Calculated properties

Q: What does vdW-DF-C09 give for CrCu2Pd in Fm-3m (remark: not the ground state)?
A: The mean density of states in a window of roughly ±0.2 eV centred on EF is 0.943 states/eV per atom, the mean Fermi speed is 2.739 10⁵ m/s, the spin polarisation near the Fermi level is 51.29 % and the highest spin magnetic moment among all atomic sites is 3.499 μ_B.

Q: What does r2SCAN meta-GGA give for hexagonal Ta2Nb2VN5 in P-6m2 ((0001) in-plane biaxial strain of +3%, no out-of-plane cell relaxation)?
A: The mean density of states in a window of roughly ±0.2 eV centred on EF is 0.076 states/eV per atom, the energy relative to the unstrained structure is 44.96 meV/atom and the mean in-plane stress σ∥ (positive = tensile) is 21.74 GPa.

Q: What does TM give for orthorhombic SbSe in Imm2?
A: The mean density of states in a window of roughly ±0.2 eV centred on EF is 0.059 states/eV per atom.

Q: What does r2SCAN meta-GGA give for orthorhombic TiPt3Al5 in Imm2 (uniaxially strained by +3% along [100], zero transverse strain)?
A: The mean density of states in a window of roughly ±0.2 eV centred on EF is 0.545 states/eV per atom and the σ (uniaxial, tension positive) is 6.394 GPa.

Task: estimate the TM result for hexagonal MoFe5 in P-62m (remark: doubtful).
Answer: mean density of states in a window of roughly ±0.2 eV centred on EF 0.892 states/eV per atom, spin polarisation near the Fermi level -35.96 % and highest spin magnetic moment among all atomic sites 1.522 μ_B

Q: What does TASK give for hexagonal ZrNiSi in P63mc?
A: The mean density of states in a window of roughly ±0.2 eV centred on EF is 0.220 states/eV per atom.

Task: estimate the HSE06 hybrid DFT result for PtCo7 in P-6m2.
Answer: mean density of states in a window of roughly ±0.2 eV centred on EF 0.242 states/eV per atom, spin polarisation near the Fermi level -20.79 % and highest spin magnetic moment among all atomic sites 2.131 μ_B

Q: What does DFT-LDA give for hexagonal Zr4LiC2Bi in P-6m2?
A: The mean density of states in a window of roughly ±0.2 eV centred on EF is 0.569 states/eV per atom.